Benchmark for Rb2RhF6 (P-3m1)

Lattice constant a: measured: 5.9 Å (trigonal); 5.91 Å (trigonal, X-ray diffraction) | calculated: r²SCAN 5.914 Å
Lattice constant c: measured: 4.81 Å (trigonal, X-ray diffraction) | calculated: r²SCAN 4.78 Å